DFT results

## Sc2NiPt3Si4 (P-4m2)
r²SCAN results
nearest-neighbour bond length d(Pt–Si): 2.36 Å
nearest-neighbour bond length d(Ni–Si): 2.40 Å
nearest-neighbour bond length d(Sc–Si): 2.90 Å

## AgAlCl4 (I-4)
r2SCAN+rVV10 results
nearest-neighbour bond length d(Al–Cl): 2.15 Å
nearest-neighbour bond length d(Ag–Cl): 2.58 Å

## orthorhombic Ba3InGaSi2 (Imm2)
r²SCAN results
nearest-neighbour bond length d(Ga–Si): 2.56 Å
nearest-neighbour bond length d(In–Ga): 2.65 Å
nearest-neighbour bond length d(In–Si): 2.67 Å
nearest-neighbour bond length d(Ba–Ga): 3.46 Å
nearest-neighbour bond length d(Ba–Si): 3.50 Å

## orthorhombic CsKBeH4 (Cmcm)
r²SCAN results
nearest-neighbour bond length d(Be–H): 1.43 Å
nearest-neighbour bond length d(K–H): 2.71 Å
nearest-neighbour bond length d(Cs–H): 2.96 Å

## orthorhombic KNa4I5 (Immm)
r2SCAN+rVV10 results
nearest-neighbour bond length d(Na–I): 3.17 Å
nearest-neighbour bond length d(K–I): 3.29 Å

## tetragonal Cu6ZnFe2Sn3S12 (I-4)
r²SCAN results
nearest-neighbour bond length d(Cu–S): 2.30 Å
nearest-neighbour bond length d(Fe–S): 2.32 Å
nearest-neighbour bond length d(Zn–S): 2.34 Å
nearest-neighbour bond length d(Sn–S): 2.44 Å

## LuRuO4 (P21/c)
r²SCAN results
nearest-neighbour bond length d(Ru–O): 1.88 Å
nearest-neighbour bond length d(Lu–O): 2.16 Å

## rhombohedral NiCu6 (R-3m)
r²SCAN results
dNN(Cu–Cu): 2.43 Å
nearest-neighbour bond length d(Ni–Cu): 2.44 Å

## rhombohedral BaSr3Pt8 (R3m)
r²SCAN results
dNN(Pt–Pt): 2.75 Å
nearest-neighbour bond length d(Sr–Pt): 3.22 Å
nearest-neighbour bond length d(Ba–Pt): 3.26 Å

## LiPd2In (I4/mmm)
r²SCAN results
nearest-neighbour bond length d(Li–Pd): 2.74 Å
nearest-neighbour bond length d(Pd–In): 2.74 Å

## triclinic KNiPaS4 (P-1)
r²SCAN results
nearest-neighbour bond length d(Ni–S): 2.22 Å
nearest-neighbour bond length d(Pa–S): 2.60 Å
nearest-neighbour bond length d(K–S): 3.09 Å

## cubic TiPtZn2 (F-43m)
r²SCAN results
nearest-neighbour bond length d(Pt–Zn): 2.66 Å
nearest-neighbour bond length d(Ti–Pt): 2.66 Å
nearest-neighbour bond length d(Ti–Zn): 2.66 Å

## cubic Tl3NpF8 (Pm-3m)
r²SCAN results
nearest-neighbour bond length d(Np–F): 2.20 Å
nearest-neighbour bond length d(Tl–F): 2.82 Å

## Ta5Co8 (R-3m)
r²SCAN results
dNN(Co–Co): 2.30 Å
nearest-neighbour bond length d(Ta–Co): 2.45 Å

## triclinic C24H34CoN2O10 (P-1)
r2SCAN+rVV10 results
nearest-neighbour bond length d(H–O): 0.98 Å
nearest-neighbour bond length d(H–C): 1.08 Å
nearest-neighbour bond length d(C–O): 1.22 Å
nearest-neighbour bond length d(N–C): 1.34 Å
dNN(C–C): 1.38 Å
nearest-neighbour bond length d(Co–O): 2.10 Å

## triclinic K11In6Bi9 (P-1)
r2SCAN+rVV10 results
dNN(In–In): 2.88 Å
nearest-neighbour bond length d(In–Bi): 2.91 Å
nearest-neighbour bond length d(K–Bi): 3.46 Å
nearest-neighbour bond length d(K–In): 3.55 Å
dNN(K–K): 3.57 Å